Simulation summary

Q: What does HSE06 on r²SCAN geometries give for an O atom (bonded to 2 In and 1 Ga at 1.80 to 2.13 Å) in amorphous InGaO_x (In/Ga = 1/5) (defect-free, melt-quenched sample 2) (remark: such values missed their lab check; a learned potential made the glass)?
A: The NQCC C_Q for ¹⁷O is 6.11 MHz.

Q: What does HSE06//r²SCAN+rVV10 give for the reaction O(surface) + 1/2 S2(g) → S(surface) + 1/2 O2(g) on initially bare (101̄0) surface of wurtzite ZnO after O→S exchange of 1.5 per nm² (cell area 1.34 nm²) (remark: not checked against measurements)?
A: The integral reaction energy at this coverage, averaged from zero coverage is 0.44 eV.

Task: estimate the r²SCAN result for SrPt₃Al₂ (P6/mmm, hexagonal) (remark: not checked against measurements; the lattice has imaginary phonons at 295 K in one or more functionals).
Answer: SF,open/SF,total 80 % and closed electron pocket share of the Fermi surface area 19 %

Task: estimate the rev-vdW-DF2 result for the reaction W((CH3)3CN)2(N(CH3)2)2* → W(CH3C(CH2)(CH3)N)((CH3)3CN)(N(CH3)2)2* + H* on W(110) (remark: this method missed its lab check).
Answer: Ea from the adsorbed reactant 0.55 eV and transition-state energy referenced to the vapor-phase reactant -4.03 eV

Task: estimate the ωB97X-D3(BJ) result for gaseous Ti(MeCp)Br3 (name: tribromo(methylcyclopentadienyl)titanium).
Answer: minimum center–ligand bond length r(Ti–C) 2.313 Å, center-to-ligand d_max(Ti–C) 2.324 Å, distance from central Ti to ligand Br 2.362 Å, smallest Br–Ti–Br valence angle 103 °, largest bromine–titanium–bromine bond angle 104 ° and Br-Ti-MeCp angle 115 degrees

Q: What does r²SCAN give for the Sn(Ga)-O(N) associate in gallium mononitride (GaN) (q = 0) (remark: such values missed their lab check, which had only other elements)?
A: The average change in gallium 2p binding energy from its perfect-crystal value for 2 atoms 2.2 Å from the defect center (initial-state approximation) is 0.18 eV, the Ga 2p binding energy shift relative to defect-free bulk in the initial-state approximation (single atom 2.3 Å from the defect centre) is 0.14 eV, the Ga 2p binding energy shift relative to defect-free bulk in the initial-state approximation (single atom 3.1 Å from the defect centre) is 0.08 eV, the average change in gallium 2p binding energy from its perfect-crystal value for 2 atoms 4.1 Å from the defect center (initial-state approximation) is -0.03 eV and the Ga 2p binding energy shift relative to defect-free bulk in the initial-state approximation (single atom 4.2 Å from the defect centre) is -0.02 eV.

Task: estimate the optB88-vdW//rev-vdW-DF2 result for the surface reaction Ir(CH₂CHCH)(CO)₃(a) → Ir(CO)₃(a) + CH₂CHCH(a) over Si-terminated IrSi(011) (axes b < a < c) (remark: the same calculation in rev-vdW-DF2 missed its lab check; a lower path, on which other bonds change too, may exist).
Answer: Ea from the adsorbed reactant 0.89 eV

Q: What does BEEF-vdW on rev-vdW-DF2 geometries give for an ordered monolayer of the phosphonic acid C2H7O3P (R-PO(OH)2 → RPO3H* + ½ H2, R = ethyl) on pristine Cu(111) (surface density 3.64 molecules per nm², 1 in each cell) (remark: this kind of calculation missed its lab check; such changes were mostly too negative)?
A: The work function difference (coated minus uncoated) is -0.88 eV.

Q: What does harmonic transition-state theory on rev-vdW-DF2 give for the reaction Mo(C6H6)2* → Mo(C6H6)* + C6H6* on Mo(110) precovered with 4.6 H per nm² (1.75 nm² cell) (remark: this method missed its lab check on clean surfaces' barriers; a lower path, on which other bonds change too, may exist; the path may rise further; only an estimate, as no saddle converged; may be too fast, as any rise to the separated fragments isn't counted)?
A: The 200 °C forward rate constant, log10(k/s⁻¹) is 0.1, the 300 °C forward rate constant, log10(k/s⁻¹) is 2.2 and the 400 °C forward rate constant, log10(k/s⁻¹) is 3.7.

Q: What does RPBE ΔSCF on r²SCAN+rVV10 geometries give for a surface Ru atom (bonded to 6 Al and 4 Ru, and to O and C of the adsorbate; 0.1 Å above the adsorbate-free surface's top heavy atom; one of 3 alike) beside intact adsorbed tricarbonyl(1,3-cyclohexadiene)ruthenium on clean RuAl(110) slab (surface coverage 1.00 nm⁻²) (remark: its lab check passed, but had no case like this; its calibration, in a metal, may not carry over)?
A: The Ru 3d5/2 core-electron binding energy (CEBE) from EF on a scale anchored to one measured line is 278.97 eV.

Task: estimate the PBEsol ΔSCF on r²SCAN geometries result for F on O's site next to N on O's site in InGaZnO4 (P2/m) (Ga and Zn ordered in rows, charge 0, on the O site with 2 Ga at 1.88 to 2.15 Å and 2 Zn at 1.97 Å and the O site with 2 Ga at 1.89 to 1.90 Å and 2 Zn at 1.99 to 2.34 Å, atom: N with 2 Ga at 1.86 to 1.90 Å and 2 Zn at 1.96 to 2.02 Å, part of the defect) (remark: such values missed their lab check).
Answer: N 1s binding energy minus that of nitrogen substituting for oxygen in charge state -1 0.70 eV

Task: estimate the rev-vdW-DF2 result for SiClOC(CH₃)(CHC(CH₃)(O)) on CoSi(100) terminated by both Co and Si (remark: this method missed its lab check).
Answer: formation energy relative to CH₄(g), H₂O(g), SiH₄(g), HCl(g) and H₂(g) 1.74 eV

Task: estimate the RPBE result for the Σ5 (430)/(100)[001] asymmetric tilt grain boundary in rock-salt TiN (remark: not checked against measurements).
Answer: work of separation 1.47 J/m2

Task: estimate the HSE06//r²SCAN+rVV10 result for β-Si₃N₄(0001) with 6.0 NH₂ and 6.0 NH per nm², in which F has replaced 6.0 NH₂ per nm² (cell area 1.50 nm²).
Answer: HOMO level of the slab relative to vacuum -6.91 eV and LUMO level of the slab relative to vacuum -1.86 eV

Q: What does B2GP-PLYP-D3(BJ)//ωB97X-D3(BJ) give for the gas-phase dissociative electron attachment e⁻ + GeMe3(CH2tBu) → GeMe3 + CH2tBu⁻ (remark: not checked against measurements)?
A: The Eth (thermochemical, 0 K) is 3.27 eV.

Task: estimate the RPBE on r²SCAN geometries result for cobalt diffusion by exchange with a vacancy in tantalum disilicide (TaSi₂) (P6₂22, hexagonal) (Ta-substitutional, in a pair with V_Ta, rich limits at Δμi = 0 or zero vacancy formation energy, whichever is reached first, without other compounds) (remark: the same calculation in r2SCAN missed its lab check; an upper bound; a lower path may be missing; diffusion in real samples may be far faster).
Answer: activation energy of diffusion with equilibrium vacancies, Ta-rich 7.83 eV and activation energy of diffusion with equilibrium vacancies, Si-rich 6.50 eV